Simulation summary

Co$_{5}$Ta$_{4}$Sb$_{5}$ [I$\bar{4}$], neutral $\mathrm{v_{Ta}}$, 28 atoms per supercell by DFT-PBEsol → calculated occupied-unoccupied gap 0.087 eV
HfZr12Al3 [P4/mmm], neutral Zr vacancy (site 1 of 5), 32-atom cell, from the pure elements by DFT-PBEsol → defect formation enthalpy ΔH$_{f}$ 2.4 eV
Hf2Zr2S5Se3 [P3m1], As substituting for S (site 5 of 5), 1 in 15 by vdW-DF-cx (remark: doubtful) → total magnetization of the cell 0.125 μ_B, largest single-site spin moment (m$_{max}$) 0.028 μ_B
Sc$_{5}$GeTe$_{5}$ [C2/m], (1 0 0) slab, thickness t = 12.1 Å by DFT-HSE06 → calculated electronic band gap 0.0 eV
Sr15TaO16 [Im-3m] by DFT-PBEsol (remark: doubtful) → largest single-site spin moment (m$_{max}$) 0.089 μ_B
TlCdZrF7 [Cmcm], Cu substituting for Cd, 1 in 4 by DFT-PBEsol → total magnetization of the cell 1 μ_B, largest single-site spin moment (m$_{max}$) 0.752 μ_B
Fe$_{6}$ScGe$_{4}$ [R$\bar{3}$m], (0001) slab, thickness t = 19.6 Å by DFT-PBEsol (remark: not the ground state) → surface energy 1.8 J m-2
Nb2WCrC2 [P4mm], (110) surface, 6.7 Å film by DFT-r2SCAN → electronic DOS in a window of about ±0.2 eV centered on the Fermi energy 0.545 states/eV per atom
Sc3Rh2PdGa3 [P31m], neutral Sc-on-Rh antisite, 27-atom cell, from the pure elements by PET-OMat-S (machine-learned potential) → defect formation enthalpy ΔH$_{f}$ 2.2 eV
Sn$_{2}$HgZnTl$_{4}$S$_{8}$ [P2] by DFT-HSE06 → mean Hg–neighbor distance (2 nearest neighbors) 2.443 Å, mean Zn–neighbor distance (2 nearest neighbors) 2.363 Å
Si$_{6}$GeSn$_{5}$ [Cm] by DFT-HSE06 → electronic DOS in a window of about ±0.4 eV centered on the Fermi energy 0.055 states/eV per atom
Zn$_{2}$Pd$_{2}$Ca [I4/mmm] by DFT-r2SCAN → lattice parameter a 4.142 Å, cell parameter along the c axis 21.56 Å
Mo$_{2}$Ti$_{2}$S$_{5}$Se$_{3}$ [P3m1], neutral $\mathrm{v_{Mo}}$ (next to 3 S and 3 Se), 36-site supercell, all Δμ = 0 relative to the elemental phases by HSE06+D3(BJ) (remark: doubtful: it includes the strain energy of another functional's geometry) → defect formation enthalpy ΔH$_{f}$ 6.7 eV
VMo$_{2}$S$_{3}$Se$_{3}$ [Cm], nanosheet, 2-layer by rev-vdW-DF2 (remark: doubtful) → vacuum work function 5.7 eV
In2MnZr2Se6 [C2/m], (110) surface, 10.9 Å film by DFT-PBEsol → calculated electronic band gap 0.3 eV
Al$_{5}$Cu$_{2}$Co$_{2}$Ir [C2/m], $\mathrm{Si_{Al}}$ (next to 3 Al, 3 Co, 3 Cu and 2 Ir), substituted fraction x = 1/15 by DFT-HSE06 → electronic DOS in a window of about ±0.4 eV centered on the Fermi energy 0.300 states/eV per atom
MnPbBr$_{4}$ [P2/m], nanosheet, 2-layer by HSE06+D3 → average nearest-neighbor distance ⟨d$_{NN}$⟩ 2.772 Å, height difference Δz between the highest and lowest atoms 9.600 Å, mean interlayer distance 6.373 Å
Ir$_{3}$Se$_{2}$Te$_{4}$ [C2/m], (1 1 0) slab, thickness t = 7.7 Å by BLYP → electronic DOS in a window of about ±0.2 eV centered on the Fermi energy 0.558 states/eV per atom
Ni$_{3}$Fe$_{2}$Mn$_{2}$ [I4mm] by DFT-r2SCAN (remark: doubtful: it includes the strain energy of another functional's geometry) → ΔE$_{f}$ 0.2 eV/atom
SnPbS$_{2}$ [P2$_{1}$/c] by GW (G0W0@r²SCAN) → calculated direct gap E$_{g}$,dir 1.408 eV
Al$_{2}$Ni$_{2}$Y [I4/mmm], (1 0 0) slab, thickness t = 6.0 Å by PET-OMat-S (machine-learned potential) → surface energy 1.4 J m-2
Tl$_{3}$SeF [P2$_{1}$/m] by DFT-r2SCAN → conduction-band effective mass 0.28 m₀
Co$_{7}$Rh$_{6}$Ir [P3m1], $\mathrm{Ru_{Co}}$ (site 4 of 7), 4.76% Ru doping by DFT-r2SCAN → lattice parameter a 2.641 Å, cell parameter along the c axis 29.32 Å, average distance from the dopant site to its 12 nearest neighbors 2.613 Å, ΔV$_{atom}$/V$_{atom}$ 0.616 %
GaCu$_{3}$La$_{2}$ [Fmmm], neutral $\mathrm{La_{Ga}}$, 36-site supercell, all Δμ = 0 relative to the elemental phases by DFT-HSE06 (remark: doubtful: it includes the strain energy of another functional's geometry) → defect formation enthalpy ΔH$_{f}$ 2.1 eV
Al4PAsSb2 [I-4], neutral Al vacancy, 40-atom cell by DFT (LDA) → calculated widest band gap in the vicinity of the Fermi level 0.816 eV, calculated occupied-unoccupied gap 0.000 eV
Cd2HgSeTe2 [Cm] by DFT-HSE06 → calculated widest band gap in the vicinity of the Fermi level 0.837 eV, calculated occupied-unoccupied gap 0.837 eV
Ag$_{2}$ClF$_{2}$ [Fddd], $\mathrm{Te_{Cl}}$, substituted fraction x = 1/6 by DFT-r2SCAN → substitutional energy 1.0 eV
AuCo$_{2}$Sc$_{4}$ [R$\bar{3}$m] by DFT-HSE06 (remark: doubtful: it includes the strain energy of another functional's geometry) → ΔE$_{f}$ -0.3 eV/atom
Rb2KTeH [P4/mmm], neutral Te vacancy, 40-atom cell, from the pure elements by DFT-r2SCAN → defect formation enthalpy ΔH$_{f}$ 4.6 eV
Ta$_{2}$PtS$_{4}$Se$_{2}$, $\mathrm{Cl_{Se}}$ in a sheet, substituted fraction x = 1/10 by DFT-r2SCAN → lattice parameter a 3.339 Å, lattice parameter b 18.47 Å, height difference Δz between the highest and lowest atoms 3.532 Å, average distance from the dopant site to its 3 nearest neighbors 2.567 Å, per-atom area change ΔA/A$_{0}$ -0.002 %
HfSn$_{2}$F$_{8}$, $\mathrm{Ga_{Sn}}$ in a sheet, substituted fraction x = 1/8 by DFT-HSE06 → calculated widest band gap in the vicinity of the Fermi level 2.512 eV, calculated occupied-unoccupied gap 2.512 eV, total magnetization of the cell 1 μ_B
Hf$_{3}$ScN$_{4}$ [Pm$\bar{3}$m] by DFT (LDA) → electronic DOS in a window of about ±0.4 eV centered on the Fermi energy 0.281 states/eV per atom